Calculated properties

| compound | case | functional | remark | highest zone-centre optical phonon frequency in the 40-atom cell without LO-TO splitting [cm⁻¹] |
|---|---|---|---|---|
| 8-formula-unit BaTiO3 perovskite supercell with 4 Ca substituted for Ba and 4 Hf for Ti | single SQS, zero stress, space group P1 | PBEsol | not checked against measurements | 823 |